{"formula": "CH₃C(C)C(CH₂)CH₂(a) → CH₃C(C)C(CH)CH₂(a) + H(a) on the Ru(101̄5) facet", "xc": "harmonic transition-state theory on optB88-vdW//rev-vdW-DF2", "remark": "the same calculation in rev-vdW-DF2 missed its lab check on barriers", "log10 k_fwd (s⁻¹) at 200 °C": 2.5, "log10 k_fwd (s⁻¹) at 300 °C": 4.4, "log10 k_fwd (s⁻¹) at 400 °C": 5.7, "log10 of the reverse rate constant in s⁻¹ at 300 °C, per site at unit coverages": 6.1}
{"formula": "dissociation of adsorbed RuH(PF₃)₃ into Ru(PF₃)₃* and H* on Al-terminated RuAl(100)", "xc": "harmonic transition-state theory on r²SCAN+rVV10//rev-vdW-DF2", "remark": "the same calculation in rev-vdW-DF2 missed its lab check on barriers", "log10 k_fwd (s⁻¹) at 200 °C": 6.8, "log10 k_fwd (s⁻¹) at 300 °C": 8.0, "log10 k_fwd (s⁻¹) at 400 °C": 8.8, "log10 of the reverse rate constant in s⁻¹ at 300 °C, per site at unit coverages": 4.9}
{"formula": "the reaction CH3C(CH)CH2* + O* → CH3C(CH)CH* + OH* on Mo(321)", "xc": "harmonic transition-state theory on optB88-vdW//rev-vdW-DF2", "remark": "the same calculation in rev-vdW-DF2 missed its lab check on barriers", "log10 of the forward reaction rate per site in s⁻¹ at unit coverages and 200 °C": 2.5, "log10 of the forward reaction rate per site in s⁻¹ at unit coverages and 300 °C": 4.3, "log10 of the forward reaction rate per site in s⁻¹ at unit coverages and 400 °C": 5.6, "log10 of the reverse rate constant in s⁻¹ at 300 °C, per site at unit coverages": 5.0}
{"formula": "ring opening of adsorbed cyclo[C(CCH)CCCHCH] to CHCC(C)CHCHC* on Ir(211)", "xc": "harmonic transition-state theory on optB88-vdW//rev-vdW-DF2", "remark": "the same calculation in rev-vdW-DF2 missed its lab check on barriers", "log10 k_fwd (s⁻¹) at 200 °C": 3.8, "log10 k_fwd (s⁻¹) at 300 °C": 5.4, "log10 k_fwd (s⁻¹) at 400 °C": 6.5, "log10 of the reverse rate coefficient in s⁻¹ at 300 °C": 1.7}
{"formula": "F atom transfer from adsorbed SiFI₃ to the Si-terminated C54-TiSi₂(111) surface, leaving SiI₃*", "xc": "harmonic transition-state theory on rev-vdW-DF2", "remark": "this method missed its lab check on barriers; the path may rise further; only an estimate, as no saddle converged; further bonds break past the saddle", "log10 k_fwd (s⁻¹) at 200 °C": 9.3, "log10 k_fwd (s⁻¹) at 300 °C": 9.8, "log10 k_fwd (s⁻¹) at 400 °C": 10.2, "log10 of the reverse rate constant in s⁻¹ at 300 °C, per site at unit coverages": 2.9, "log10 γ at 300 °C, γ = reaction probability per gas-surface collision": -2.0}
{"formula": "CHNH* dissociation to CNH* + H* on the TiN(100) surface exposing both N and Ti", "xc": "harmonic transition-state theory on rev-vdW-DF2", "remark": "this method missed its lab check on barriers", "log10 k_fwd (s⁻¹) at 200 °C": -0.8, "log10 k_fwd (s⁻¹) at 300 °C": 1.6, "log10 k_fwd (s⁻¹) at 400 °C": 3.2, "log10 of the reverse rate constant in s⁻¹ at 300 °C, per site at unit coverages": 11.2}
{"formula": "dissociation of adsorbed AlH(CH₃O) into Al(CH₃O)* and H* on Al-terminated Al₃Ta(110)", "xc": "harmonic transition-state theory on RPBE//rev-vdW-DF2", "remark": "the saddle is mainly another motion than the bond's breaking", "log10 k_fwd (s⁻¹) at 200 °C": 3.7, "log10 k_fwd (s⁻¹) at 300 °C": 5.2, "log10 k_fwd (s⁻¹) at 400 °C": 6.3, "log10 of the reverse rate constant in s⁻¹ at 300 °C, per site at unit coverages": 12.9}
{"formula": "the reaction CH3NH2* → CH3* + NH2* on Si-terminated CoSi2(111)", "xc": "harmonic transition-state theory on r²SCAN+rVV10//rev-vdW-DF2", "remark": "the same calculation in rev-vdW-DF2 missed its lab check on barriers", "log10 k_fwd (s⁻¹) at 200 °C": -3.7, "log10 k_fwd (s⁻¹) at 300 °C": -0.5, "log10 k_fwd (s⁻¹) at 400 °C": 1.7, "log10 of the reverse rate constant in s⁻¹ at 300 °C, per site at unit coverages": -8.1, "log10 γ at 300 °C, γ = reaction probability per gas-surface collision": -5.7}
{"formula": "the reaction CH2CHCH* → CHCHCH* + H* on Si-terminated hexagonal MoSi2(10-11)", "xc": "harmonic transition-state theory on rev-vdW-DF2", "remark": "this method missed its lab check on barriers", "log10 k_fwd (s⁻¹) at 200 °C": 8.3, "log10 k_fwd (s⁻¹) at 300 °C": 9.0, "log10 k_fwd (s⁻¹) at 400 °C": 9.6, "log10 of the reverse rate constant in s⁻¹ at 300 °C, per site at unit coverages": 3.9}
{"formula": "CH₃CH(a) → CH₃C(a) + H(a) on the Rh(211) facet", "xc": "harmonic transition-state theory on RPBE//rev-vdW-DF2", "log10 k_fwd (s⁻¹) at 200 °C": 10.5, "log10 k_fwd (s⁻¹) at 300 °C": 10.9, "log10 k_fwd (s⁻¹) at 400 °C": 11.2, "log10 of the reverse rate constant in s⁻¹ at 300 °C, per site at unit coverages": 5.9}
{"formula": "the reaction SiCl2F* → SiClF* + Cl* on Si-terminated tetragonal WSi2(112)", "xc": "harmonic transition-state theory on rev-vdW-DF2", "remark": "this method missed its lab check on barriers; the saddle has no imaginary mode on a rigid slab; the surface itself rearranges", "log10 k_fwd (s⁻¹) at 200 °C": 10.9, "log10 k_fwd (s⁻¹) at 300 °C": 11.1, "log10 k_fwd (s⁻¹) at 400 °C": 11.3, "log10 of the reverse rate constant in s⁻¹ at 300 °C, per site at unit coverages": 8.4}
{"formula": "cyclo[CH₂CH₂CH₂CHCH]* → cyclo[CH₂CH₂CHCHCH]* + H* on CsCl-type RuSi(110) with mixed Ru/Si termination", "xc": "harmonic transition-state theory on optB88-vdW//rev-vdW-DF2", "remark": "the same calculation in rev-vdW-DF2 missed its lab check on barriers", "log10 k_fwd (s⁻¹) at 200 °C": 2.9, "log10 k_fwd (s⁻¹) at 300 °C": 4.6, "log10 k_fwd (s⁻¹) at 400 °C": 5.9, "log10 of the reverse rate constant in s⁻¹ at 300 °C, per site at unit coverages": 7.5, "log10 γ at 300 °C, γ = reaction probability per gas-surface collision": -4.6}
{"formula": "cleavage of SiHCH₃* into CH₃* and SiH* on PtSi(011) terminated by Si (axis convention b < a < c)", "xc": "harmonic transition-state theory on optB88-vdW//rev-vdW-DF2", "remark": "the same calculation in rev-vdW-DF2 missed its lab check on barriers; a stray imaginary mode, so a lower structure may lie near", "log10 k_fwd (s⁻¹) at 200 °C": 1.4, "log10 k_fwd (s⁻¹) at 300 °C": 3.4, "log10 k_fwd (s⁻¹) at 400 °C": 4.8, "log10 of the reverse rate constant in s⁻¹ at 300 °C, per site at unit coverages": -0.5}
{"formula": "the reaction AlH2F* → AlH2* + F* on W(110)", "xc": "harmonic transition-state theory on optB88-vdW//rev-vdW-DF2", "remark": "the same calculation in rev-vdW-DF2 missed its lab check on barriers", "log10 k_fwd (s⁻¹) at 200 °C": 0.5, "log10 k_fwd (s⁻¹) at 300 °C": 2.6, "log10 k_fwd (s⁻¹) at 400 °C": 4.1, "log10 of the reverse rate constant in s⁻¹ at 300 °C, per site at unit coverages": 10.8, "log10 γ at 300 °C, γ = reaction probability per gas-surface collision": 0.0}
{"formula": "the reaction SiH2F2* → SiH2F* + F* on Si-terminated IrSi(011) (axes b < a < c)", "xc": "harmonic transition-state theory on rev-vdW-DF2", "remark": "this method missed its lab check on barriers; the path may rise further; only an estimate, as no saddle converged", "log10 k_fwd (s⁻¹) at 200 °C": 6.6, "log10 k_fwd (s⁻¹) at 300 °C": 7.4, "log10 k_fwd (s⁻¹) at 400 °C": 8.1, "log10 of the reverse rate constant in s⁻¹ at 300 °C, per site at unit coverages": -4.6, "log10 γ at 300 °C, γ = reaction probability per gas-surface collision": -5.5}
{"formula": "O loss from cyclo[CH(O)CH₂CHCHCHCH₂CH₂CH]* to the surface, giving cyclo[CH₂CH₂CHCHCH₂CHCHCH]* + O*, on Cu(111)", "xc": "harmonic transition-state theory on rev-vdW-DF2", "remark": "this method missed its lab check on barriers", "log10 k_fwd (s⁻¹) at 200 °C": 4.7, "log10 k_fwd (s⁻¹) at 300 °C": 6.2, "log10 k_fwd (s⁻¹) at 400 °C": 7.3, "log10 of the reverse rate constant in s⁻¹ at 300 °C, per site at unit coverages": 3.9}
{"formula": "reaction Mo((CH3)3CN)2N* → Mo((CH3)3CN)N* + (CH3)3CN* on Mo/N-terminated β-Mo2N(001)", "xc": "harmonic transition-state theory on r²SCAN+rVV10//rev-vdW-DF2", "remark": "the same calculation in rev-vdW-DF2 missed its lab check on barriers; the program warned about an electronic state; the saddle has no imaginary mode on a rigid slab", "log10 k_fwd (s⁻¹) at 200 °C": 2.2, "log10 k_fwd (s⁻¹) at 300 °C": 4.0, "log10 k_fwd (s⁻¹) at 400 °C": 5.2, "log10 of the reverse rate constant in s⁻¹ at 300 °C, per site at unit coverages": 6.5}
{"formula": "dissociation of adsorbed SiHF₂ into adsorbed SiHF and an adsorbed F atom on Si-terminated MnP-type RhSi(011) (axes b < a < c)", "xc": "harmonic transition-state theory on r²SCAN+rVV10//rev-vdW-DF2", "remark": "the same calculation in rev-vdW-DF2 missed its lab check on barriers", "log10 k_fwd (s⁻¹) at 200 °C": 9.7, "log10 k_fwd (s⁻¹) at 300 °C": 10.2, "log10 k_fwd (s⁻¹) at 400 °C": 10.6, "log10 of the reverse rate constant in s⁻¹ at 300 °C, per site at unit coverages": 8.7}
{"formula": "fragmentation of adsorbed Al(C₂H₅)F₂ into AlF₂ and C₂H₅ adspecies on Al-terminated Al₃Ti(110)", "xc": "harmonic transition-state theory on r²SCAN+rVV10//rev-vdW-DF2", "remark": "the same calculation in rev-vdW-DF2 missed its lab check on barriers", "log10 k_fwd (s⁻¹) at 200 °C": 7.0, "log10 k_fwd (s⁻¹) at 300 °C": 8.0, "log10 k_fwd (s⁻¹) at 400 °C": 8.7, "log10 of the reverse rate constant in s⁻¹ at 300 °C, per site at unit coverages": 12.6, "log10 γ at 300 °C, γ = reaction probability per gas-surface collision": 0.0}